First-principles data

Calculations on ZrGe$_{2}$O$_{6}$ [P$\bar{3}$1m, no. 162] with the Bethe-Salpeter equation (on r2SCAN's bands, from G0W0's gap) yield a calculated E$_{opt}$ (lowest bright exciton, QP gap from G0W0) of 5.42 eV.